According to DFT-r2SCAN, monoclinic La4 N1 Ni2 (space group C2/m, No. 12) has a states at the Fermi level per eV per atom of its element (La 5d) of 0.92, a states at the Fermi level per eV per atom of its element (La 4f) of 0.086, a states at the Fermi level per eV per atom of its element (Ni 3d) of 0.39 and a states at the Fermi level per eV per atom of its element (N 2p) of 0.14. According to r2SCAN+U, monoclinic Cr8 Fe1 Mn3 O16 (space group Cm, No. 8) has an elastic constant (C44) of 60.8 GPa, an elastic constant (C55) of 64.7 GPa, an elastic constant (C66) of 76.3 GPa, an elastic constant (C15) of 17.9 GPa, an elastic constant (C25) of -20.4 GPa and an elastic constant (C35) of -1.2 GPa. At the r2SCAN+rVV10 level, hexagonal La3 N1 (space group P63/mcm, No. 193) shows a volume of 29.9 Å³ per atom. According to DFT-HSE06, HoBCO (Ba2HoCu3O7) (remark: 4f levels left out) has a calculated band gap of 0.00 eV. At the r2SCAN+rVV10 level, orthorhombic Br3 Cs2 F1 Pb1 (space group Immm, No. 71) shows an electrons per atom (filled shells, Br 4p) of 5.6, a band centre from the valence band top (filled shells, Br 4p) of -2.08 eV, an electrons per atom (filled shells, F 2p) of 5.7 and a band centre from the valence band top (filled shells, F 2p) of -3.38 eV. At the r2SCAN+U level, CuCrTaO6 (space group P42nm) shows a hole mass (in the ab plane) of 1.9 m_e and a hole mass (along c) of 6.2 m_e. According to r2SCAN+rVV10, Fr2PbS2 (space group P21/c) has a mean Bader charge (Fr) of 0.79 e, a mean Bader charge (Pb) of 0.77 e and a mean Bader charge (S) of -1.17 e. At the DFT-r2SCAN level, PaNiRh2 (space group P4/mmm) shows a mean Bader charge (Pa) of 1.52 e, a mean Bader charge (Ni) of -0.22 e and a mean Bader charge (Rh) of -0.65 e. At the DFT-r2SCAN level, cubic Au1 Mg1 Zn4 (space group F-43m, No. 216) shows a mean Bader basin volume (Mg) of 6.1 Å³, a mean Bader basin volume (Au) of 24.9 Å³ and a mean Bader basin volume (Zn) of 15.1 Å³. According to r2SCAN+rVV10 shifted to the HSE06 gap, triclinic C14H14ClN (space group P-1, No. 2) has a refractive index at 589 nm (at 12° from b) of 1.59, a refractive index at 589 nm (at 43° from a) of 1.95 and a refractive index at 589 nm (at 40° from c) of 2.13. According to DFT-r2SCAN, AgSb(SO4)2 (space group R-3) has an elastic constant (C11) of 75.3 GPa, an elastic constant (C12) of 49.9 GPa, an elastic constant (C13) of 33.9 GPa, an elastic constant (C33) of 46.2 GPa, an elastic constant (C44) of 27.1 GPa and an elastic constant (C14) of 2.8 GPa. At the r2SCAN+U level, monoclinic F6 Fe3 O8 P3 Rb1 (space group C2/c, No. 15) shows an energy of formation of -2.51 eV per atom. According to DFT-r2SCAN, hexagonal B2 Dy1 Ir3 (space group P6/mmm, No. 191) has an elastic constant (C11) of 480 GPa, an elastic constant (C12) of 131 GPa, an elastic constant (C13) of 207 GPa, an elastic constant (C33) of 350 GPa and an elastic constant (C44) of 137 GPa. According to DFT-r2SCAN, half-Heusler ZrRuTe has a mean Bader basin volume (Zr) of 15.0 Å³, a mean Bader basin volume (Ru) of 20.8 Å³ and a mean Bader basin volume (Te) of 26.5 Å³. According to DFT-r2SCAN, cubic Ca1 Pt4 Tl1 (space group F-43m, No. 216) has a plasma frequency of 3.84 eV, a rms Fermi velocity of 6.02 ×10⁵ m/s and a resistivity times mean free path of 20.5 ×10⁻¹⁶ Ω m². According to DFT-r2SCAN, rhombohedral molybdic oxide (space group R3c, No. 161) has a distance to the next valence band of 0.00 eV.